Computed values

crystal; space group; case; method; result
A15 Nb3Pt; -; (110) plane strained biaxially by -3%; HSE12s; "mean density of states in a window of roughly ±0.2 eV centred on E_F 0.969 states/eV per atom; E_strain 36.80 meV/atom; average in-plane stress (tensile positive) -11.89 GPa"
NbV5; P-3m1; -; r2SCAN meta-GGA; mean density of states in a window of roughly ±0.2 eV centred on E_F 1.535 states/eV per atom